orthorhombic CsNO$_{2}$ (Imm2) by AFQMC -> cohesive energy 3.711 eV/atom
rhombohedral RbAgBr$_{2}$ (R$\bar{3}$m) by AFQMC -> cohesive energy 2.805 eV/atom
KLiO2 (P63/mmc) by AFQMC -> cohesive energy 3.332 eV/atom
monoclinic BiPSe$_{2}$I$_{2}$ (Pm) by AFQMC -> cohesive energy 2.567 eV/atom
tetragonal Al$_{2}$Te$_{5}$ (I4/m) by AFQMC -> cohesive energy 3.092 eV/atom
CsInTe (P3m1) by AFQMC -> cohesive energy 2.632 eV/atom
tetragonal Al$_{2}$SiS (I$\bar{4}$2d) by AFQMC -> cohesive energy 4.193 eV/atom
MgZn2P2 (P-3m1) by AFQMC -> cohesive energy 2.668 eV/atom
LiAgC2 (P-6m2) by AFQMC -> cohesive energy 4.564 eV/atom
rock-salt SrO (Fm-3m) by AFQMC -> cohesive energy 5.224 eV/atom; vs expt.: cohesive energy = 5.2008 eV per atom (cubic, 0 K)
monoclinic ZnN$_{2}$F$_{2}$ (C2/m) by AFQMC -> cohesive energy 4.082 eV/atom
orthorhombic ordered Cs$_{0.25}$K$_{0.25}$Na$_{0.5}$C (Pmm2) by AFQMC -> cohesive energy 4.141 eV/atom
InAlAsSb (P3m1) by AFQMC -> cohesive energy 3.318 eV/atom
orthorhombic ZnHOF (Pmn2$_{1}$) by AFQMC -> cohesive energy 3.682 eV/atom
orthorhombic Mg$_{3}$S$_{2}$Se (Immm) by AFQMC -> cohesive energy 3.886 eV/atom
tetragonal SnSi$_{5}$ (I$\bar{4}$m2) by AFQMC -> cohesive energy 4.458 eV/atom